Simulation summary

We ran DD-RSH-CAM on trigonal Mg2Al2S5 in P-3m1, No. 164 and found that its computed DD-RSH-CAM minimum direct gap minus fundamental gap is 0.16 eV. We ran DD-RSH-CAM with spin-orbit coupling on KCu2VSe4 in Ama2 and found that its computed DD-RSH-CAM minimum direct gap minus fundamental gap is 0.02 eV. When AgV3O8 in P21/m is calculated with DD-RSH-CAM with spin-orbit coupling, the computed DD-RSH-CAM minimum direct gap minus fundamental gap is 0.06 eV. When AgC2O2 in P21/c is calculated with DD-RSH-CAM with spin-orbit coupling, the computed DD-RSH-CAM minimum direct gap minus fundamental gap is 0.05 eV. When orthorhombic Lu(SeO3)Cl in Pnma, No. 62 is calculated with DD-RSH-CAM with spin-orbit coupling, the computed DD-RSH-CAM minimum direct gap minus fundamental gap is 0.08 eV. When rhombohedral Ca2Hf7O16 in R-3, No. 148 is calculated with DD-RSH-CAM with spin-orbit coupling, the computed DD-RSH-CAM minimum direct gap minus fundamental gap is 0.03 eV. We ran DD-RSH-CAM with spin-orbit coupling on Y3Sc2Ga3O12 in Ia-3d and found that its computed DD-RSH-CAM minimum direct gap minus fundamental gap is 0.00 eV. We ran DD-RSH-CAM with spin-orbit coupling on orthorhombic SiAs2 and found that its computed DD-RSH-CAM minimum direct gap minus fundamental gap is 0.13 eV. When trigonal InGeTe3 in P-31m, No. 162 is calculated with DD-RSH-CAM with spin-orbit coupling, the computed DD-RSH-CAM minimum direct gap minus fundamental gap is 0.22 eV. When rhombohedral MgAl2Te2S2 in R-3m, No. 166 is calculated with DD-RSH-CAM with spin-orbit coupling, the computed DD-RSH-CAM minimum direct gap minus fundamental gap is 0.81 eV. We ran DD-RSH-CAM with spin-orbit coupling on GeSiO4 in I-4 and found that its computed DD-RSH-CAM minimum direct gap minus fundamental gap is 0.10 eV. We ran DD-RSH-CAM with spin-orbit coupling on UTiNb2O10 in Fddd and found that its computed DD-RSH-CAM minimum direct gap minus fundamental gap is 0.06 eV.